{"compound": "monoclinic Ti4Ta3", "space_group": "P21/m", "method": "r²SCAN", "V/N [Å³ per atom]": 17.7}